First-principles data

crystal & system & functional & remark & result \\
\hline
InGaZnO4 (amorphous) & Zn atom (bonded to 3 O and 1 H; to 4 O without the defect; 1.65 Å from the defect) at an O vacancy holding one H (charge -1; as H on metal; the missing O was bonded to 2 In and 2 Zn; nearest metals Zn at 1.8 Å, Zn at 2.0 Å, In at 2.1 Å, In at 2.6 Å and Zn at 3.8 Å) & HSE06 on r2SCAN geometries & such values missed their lab check; a learned potential made the glass; it may ionize in a larger cell; metals trap two of the electrons, and in HSE06 such forms are almost never as stable as charge +1; the sign means little, as η is near 1 & C_Q (e²qQ/h) of ⁶⁷Zn 21.2 MHz \\
gaseous Zr(OMe)4(NCMe) & name: (acetonitrile)tetramethoxozirconium & ωB97M-V without VV10//ωB97X-D3(BJ) & not checked against measurements & electronic contribution to the mean static polarizability 21.6 Å³ \\
reaction NiCl2* + H* → NiCl* + HCl* on Si-terminated NiSi2(111) precovered with 7.8 H per nm² & supercell area of 1.15 nm² & optB88-vdW//rev-vdW-DF2 & this method puts whole depositions too far uphill; the layer rearranges into a higher form than its reference, and a lower one may exist; it may split as it lands; an adsorbed state may be short-lived & surface reaction energy ΔE, each adsorbate in its own cell 0.20 eV \\
AlN(0001) surface with three F atoms per four surface Al atoms & surface Al atom (bonded to 3 N, and to N of the adsorbate; 1.8 Å below the adsorbate-free surface's top heavy atom) beside intact adsorbed NH3, coverage = 1.00/nm2 & HSE06 ΔSCF on r2SCAN+rVV10 geometries & its lab check passed, but had no case like this; the slab has an unscreened polarization field; the slab's own field lowers the top's lines by roughly 0.55 eV against the substrate's; its calibration, in a metal, may not carry over; a bond of the surface opens & BE(Al 2p3/2) relative to E_vac of the surface prior to adsorption (single-line experimental calibration) 80.08 eV \\